Computed values

We ran r²SCAN on ordered SrIn$_{0.5}$Ga$_{1.5}$ (space group #8) and found that its elastic modulus c$_{11}$ is 91.5 GPa, its elastic modulus c$_{12}$ is 29.3 GPa, its elastic modulus c$_{13}$ is 16.3 GPa, its elastic modulus c$_{22}$ is 82.6 GPa, its elastic modulus c$_{23}$ is 24.1 GPa and its elastic modulus c$_{33}$ is 90.2 GPa.

When C$_{16}$H$_{16}$CdO$_{10}$S (space group #5) is calculated with r2SCAN+rVV10, the nearest-neighbour H–O distance is 0.98 Å, the nearest-neighbour H–C distance is 1.08 Å, the nearest-neighbour C–O distance is 1.26 Å, the d$_{NN}$(C–C) is 1.38 Å, the nearest-neighbour O–S distance is 1.44 Å and the nearest-neighbour Cd–O distance is 2.20 Å.

When Hf$_2$ZrPd$_9$ (space group #123) is calculated with r²SCAN, the imaginary part of the interband dielectric function at 3 eV is 24 and the imaginary part of the interband dielectric function at 5 eV is 8.6.

We ran r²SCAN on CrAmS3 (space group Pnma) and found that its electric field gradient V$_{zz}$ at Cr is -2.03 ×10²¹ V/m², its asymmetry parameter of the electric field gradient at Cr is 0.83, its Cr quadrupolar coupling magnitude is 7.37 MHz and its highest zero-field quadrupole resonance frequency of the Cr nuclei is 4.08 MHz.

When NdGeBO$_5$ (space group #14) is calculated with r²SCAN, the hole mass 9° off the bc-plane normal is 4.0 mₑ, the effective hole mass along a direction tilted 9° from the c axis is 10 mₑ and the hole effective mass along b is 24 mₑ.

When Ba$_5$AsI$_5$ (space group #12) is calculated with r2SCAN+rVV10, the plasma energy ħω_p is 2.50 eV, the Fermi velocity v$_F$ (rms) is 4.86 ×10⁵ m/s, the ρ·λ is 39.8 ×10⁻¹⁶ Ω m², the lowest Drude plasma frequency is 1.82 eV, the largest principal plasma frequency is 2.99 eV and the product of resistivity and electron mean free path along the most favourable axis is 28.9 ×10⁻¹⁶ Ω m².

We ran r2SCAN shifted to the HSE06 gap on Sr$_2$Pa$_2$O$_5$Se$_2$ (space group #139) and found that its static refractive index n(0) is 2.12, its electronic part of the relative permittivity (ε$_{el}$) is 4.51, its index of refraction at 589 nm is 2.21, its birefringence in the long-wavelength limit is 0.149, its birefringence at 589 nm is 0.201 and its Abbe value is 17.

We ran HSE06 on K$_2$PmYS$_4$ (space group #10) (remark: 4f levels left out) and found that its computed E$_{gap}$ is 3.2 eV.